Calculated properties

crystal, space group, functional, result
La3IrAs, Cmcm, r2SCAN+rVV10, "unscreened plasma frequency 2.40 eV; rms electron group velocity at EF 3.01 ×10⁵ m/s; ρ0 × λ 28.0 ×10⁻¹⁶ Ω m²; ωp,min 2.03 eV; largest principal value of ωp 2.82 eV; resistivity–mean free path product along the best axis 21.5 ×10⁻¹⁶ Ω m²"
LaSc₂Zr, P4/mmm, r²SCAN, "unscreened plasma frequency 3.32 eV; rms electron group velocity at EF 2.84 ×10⁵ m/s; ρ0 × λ 14.6 ×10⁻¹⁶ Ω m²; ωp,min 1.75 eV; largest principal value of ωp 3.87 eV; resistivity–mean free path product along the best axis 10.9 ×10⁻¹⁶ Ω m²"
Hf₂MnRu, P4/mmm, r²SCAN, "unscreened plasma frequency 4.77 eV; rms electron group velocity at EF 4.69 ×10⁵ m/s; ρ0 × λ 10.9 ×10⁻¹⁶ Ω m²; ωp,min 4.70 eV; largest principal value of ωp 4.91 eV; resistivity–mean free path product along the best axis 10.5 ×10⁻¹⁶ Ω m²"
ZrPdCuZn, F4̄3m, r²SCAN, unscreened plasma frequency 4.79 eV; rms electron group velocity at EF 4.46 ×10⁵ m/s; ρ0 × λ 10.2 ×10⁻¹⁶ Ω m²
ZrTi5Pd6, Cmmm, r²SCAN, "unscreened plasma frequency 4.64 eV; rms electron group velocity at EF 3.98 ×10⁵ m/s; ρ0 × λ 9.74 ×10⁻¹⁶ Ω m²; ωp,min 4.09 eV; largest principal value of ωp 5.37 eV; resistivity–mean free path product along the best axis 7.56 ×10⁻¹⁶ Ω m²"
CaLaAuGe, F4̄3m, r²SCAN, unscreened plasma frequency 1.39 eV; rms electron group velocity at EF 4.50 ×10⁵ m/s; ρ0 × λ 129 ×10⁻¹⁶ Ω m²
YZrIr, Pnma, r²SCAN, "unscreened plasma frequency 2.45 eV; rms electron group velocity at EF 2.43 ×10⁵ m/s; ρ0 × λ 21.9 ×10⁻¹⁶ Ω m²; ωp,min 2.06 eV; largest principal value of ωp 3.02 eV; resistivity–mean free path product along the best axis 15.1 ×10⁻¹⁶ Ω m²"
Co₂ZnSn, Fm3̄m, r²SCAN, unscreened plasma frequency 4.53 eV; rms electron group velocity at EF 5.13 ×10⁵ m/s; ρ0 × λ 13.2 ×10⁻¹⁶ Ω m²
Ba₉Pb₃N₂, P3̄m1, r²SCAN, "unscreened plasma frequency 0.89 eV; rms electron group velocity at EF 2.37 ×10⁵ m/s; ρ0 × λ 187 ×10⁻¹⁶ Ω m²; ωp,min 0.87 eV; largest principal value of ωp 0.93 eV; resistivity–mean free path product along the best axis 187 ×10⁻¹⁶ Ω m²"
Na2NiInO4, P2/m, r2SCAN+U, "unscreened plasma frequency 0.99 eV; rms electron group velocity at EF 1.73 ×10⁵ m/s; ρ0 × λ 99.9 ×10⁻¹⁶ Ω m²; ωp,min 0.54 eV; largest principal value of ωp 1.35 eV; resistivity–mean free path product along the best axis 51.3 ×10⁻¹⁶ Ω m²"
NbVNiRh, Pmmm, r²SCAN, "unscreened plasma frequency 4.82 eV; rms electron group velocity at EF 4.09 ×10⁵ m/s; ρ0 × λ 9.43 ×10⁻¹⁶ Ω m²; ωp,min 4.49 eV; largest principal value of ωp 5.35 eV; resistivity–mean free path product along the best axis 8.14 ×10⁻¹⁶ Ω m²"
LaNiAuSn₂, P4/nmm, r²SCAN, "unscreened plasma frequency 4.67 eV; rms electron group velocity at EF 7.05 ×10⁵ m/s; ρ0 × λ 16.5 ×10⁻¹⁶ Ω m²; ωp,min 3.85 eV; largest principal value of ωp 5.04 eV; resistivity–mean free path product along the best axis 14.1 ×10⁻¹⁶ Ω m²"
IrO₃, R3̄c, r²SCAN, "unscreened plasma frequency 3.57 eV; rms electron group velocity at EF 3.41 ×10⁵ m/s; ρ0 × λ 14.0 ×10⁻¹⁶ Ω m²; ωp,min 3.25 eV; largest principal value of ωp 4.14 eV; resistivity–mean free path product along the best axis 10.8 ×10⁻¹⁶ Ω m²"
Cu₃Mn₃Se₈, R3̄m, r²SCAN, "unscreened plasma frequency 2.74 eV; rms electron group velocity at EF 3.07 ×10⁵ m/s; ρ0 × λ 22.2 ×10⁻¹⁶ Ω m²; ωp,min 2.71 eV; largest principal value of ωp 2.75 eV; resistivity–mean free path product along the best axis 21.5 ×10⁻¹⁶ Ω m²"
Sc₄GeTe₂Se, P2/m, r²SCAN, "unscreened plasma frequency 3.25 eV; rms electron group velocity at EF 4.51 ×10⁵ m/s; ρ0 × λ 22.1 ×10⁻¹⁶ Ω m²; ωp,min 2.46 eV; largest principal value of ωp 3.70 eV; resistivity–mean free path product along the best axis 17.7 ×10⁻¹⁶ Ω m²"
Y₃PtAg₂, P3̄m1, r²SCAN, "unscreened plasma frequency 4.12 eV; rms electron group velocity at EF 5.51 ×10⁵ m/s; ρ0 × λ 16.9 ×10⁻¹⁶ Ω m²; ωp,min 4.11 eV; largest principal value of ωp 4.13 eV; resistivity–mean free path product along the best axis 16.5 ×10⁻¹⁶ Ω m²"
LiY₄ZnAl₂, R3̄m, r²SCAN, "unscreened plasma frequency 2.55 eV; rms electron group velocity at EF 2.87 ×10⁵ m/s; ρ0 × λ 23.4 ×10⁻¹⁶ Ω m²; ωp,min 2.50 eV; largest principal value of ωp 2.65 eV; resistivity–mean free path product along the best axis 22.0 ×10⁻¹⁶ Ω m²"
Sc₆Ni₅Al, Cmmm, r²SCAN, "unscreened plasma frequency 4.60 eV; rms electron group velocity at EF 4.34 ×10⁵ m/s; ρ0 × λ 10.5 ×10⁻¹⁶ Ω m²; ωp,min 4.32 eV; largest principal value of ωp 4.76 eV; resistivity–mean free path product along the best axis 9.68 ×10⁻¹⁶ Ω m²"
WRu3Ga2, P4/mmm, r²SCAN, "unscreened plasma frequency 4.99 eV; rms electron group velocity at EF 4.71 ×10⁵ m/s; ρ0 × λ 10.5 ×10⁻¹⁶ Ω m²; ωp,min 2.91 eV; largest principal value of ωp 5.75 eV; resistivity–mean free path product along the best axis 7.82 ×10⁻¹⁶ Ω m²"
Ta₄MoSe₁₀, Cm, r2SCAN+rVV10, "unscreened plasma frequency 1.18 eV; rms electron group velocity at EF 2.57 ×10⁵ m/s; ρ0 × λ 102 ×10⁻¹⁶ Ω m²; ωp,min 1.05 eV; largest principal value of ωp 1.34 eV; resistivity–mean free path product along the best axis 88.1 ×10⁻¹⁶ Ω m²"
TiV₈, I4/mmm, r²SCAN, "unscreened plasma frequency 4.04 eV; rms electron group velocity at EF 2.84 ×10⁵ m/s; ρ0 × λ 9.40 ×10⁻¹⁶ Ω m²; ωp,min 3.49 eV; largest principal value of ωp 4.96 eV; resistivity–mean free path product along the best axis 6.83 ×10⁻¹⁶ Ω m²"
BaIn₂Ge₂, I4/mmm, r²SCAN, "unscreened plasma frequency 6.00 eV; rms electron group velocity at EF 11.1 ×10⁵ m/s; ρ0 × λ 16.2 ×10⁻¹⁶ Ω m²; ωp,min 2.15 eV; largest principal value of ωp 7.19 eV; resistivity–mean free path product along the best axis 11.6 ×10⁻¹⁶ Ω m²"
Mg₈NiPt₂, Immm, r²SCAN, "unscreened plasma frequency 5.04 eV; rms electron group velocity at EF 7.33 ×10⁵ m/s; ρ0 × λ 14.9 ×10⁻¹⁶ Ω m²; ωp,min 3.64 eV; largest principal value of ωp 5.91 eV; resistivity–mean free path product along the best axis 11.6 ×10⁻¹⁶ Ω m²"
Cu2HfGa, P63/mmc, r²SCAN, "unscreened plasma frequency 4.00 eV; rms electron group velocity at EF 4.91 ×10⁵ m/s; ρ0 × λ 16.0 ×10⁻¹⁶ Ω m²; ωp,min 3.76 eV; largest principal value of ωp 4.11 eV; resistivity–mean free path product along the best axis 14.6 ×10⁻¹⁶ Ω m²"
FePt3, P63/mmc, r²SCAN, "unscreened plasma frequency 4.95 eV; rms electron group velocity at EF 4.99 ×10⁵ m/s; ρ0 × λ 12.1 ×10⁻¹⁶ Ω m²; ωp,min 4.66 eV; largest principal value of ωp 5.49 eV; resistivity–mean free path product along the best axis 10.1 ×10⁻¹⁶ Ω m²"
Mg₂Ag₇Sn₂Bi, Cmmm, r²SCAN, "unscreened plasma frequency 5.62 eV; rms electron group velocity at EF 8.69 ×10⁵ m/s; ρ0 × λ 14.6 ×10⁻¹⁶ Ω m²; ωp,min 4.57 eV; largest principal value of ωp 6.52 eV; resistivity–mean free path product along the best axis 11.2 ×10⁻¹⁶ Ω m²"
Hf₂TiNbN, P4/mmm, r²SCAN, "unscreened plasma frequency 4.35 eV; rms electron group velocity at EF 4.54 ×10⁵ m/s; ρ0 × λ 12.3 ×10⁻¹⁶ Ω m²; ωp,min 4.31 eV; largest principal value of ωp 4.36 eV; resistivity–mean free path product along the best axis 11.9 ×10⁻¹⁶ Ω m²"
Mg3Pt2Zn, Cmmm, r²SCAN, "unscreened plasma frequency 6.83 eV; rms electron group velocity at EF 9.78 ×10⁵ m/s; ρ0 × λ 10.7 ×10⁻¹⁶ Ω m²; ωp,min 6.58 eV; largest principal value of ωp 7.00 eV; resistivity–mean free path product along the best axis 10.2 ×10⁻¹⁶ Ω m²"
NiAl6, Cmcm, r²SCAN, "unscreened plasma frequency 6.18 eV; rms electron group velocity at EF 7.47 ×10⁵ m/s; ρ0 × λ 10.4 ×10⁻¹⁶ Ω m²; ωp,min 5.20 eV; largest principal value of ωp 6.63 eV; resistivity–mean free path product along the best axis 9.27 ×10⁻¹⁶ Ω m²"
Pd₇Pt₄Cu, P3̄m1, r²SCAN, "unscreened plasma frequency 6.34 eV; rms electron group velocity at EF 3.88 ×10⁵ m/s; ρ0 × λ 6.09 ×10⁻¹⁶ Ω m²; ωp,min 4.83 eV; largest principal value of ωp 6.98 eV; resistivity–mean free path product along the best axis 4.93 ×10⁻¹⁶ Ω m²"
Co₅Ni₆Ir, Immm, r²SCAN, "unscreened plasma frequency 5.51 eV; rms electron group velocity at EF 4.54 ×10⁵ m/s; ρ0 × λ 8.82 ×10⁻¹⁶ Ω m²; ωp,min 5.40 eV; largest principal value of ωp 5.60 eV; resistivity–mean free path product along the best axis 8.49 ×10⁻¹⁶ Ω m²"
Ni3Ir3Ga2, Pmmm, r²SCAN, "unscreened plasma frequency 2.24 eV; rms electron group velocity at EF 2.13 ×10⁵ m/s; ρ0 × λ 23.6 ×10⁻¹⁶ Ω m²; ωp,min 1.52 eV; largest principal value of ωp 2.65 eV; resistivity–mean free path product along the best axis 18.4 ×10⁻¹⁶ Ω m²"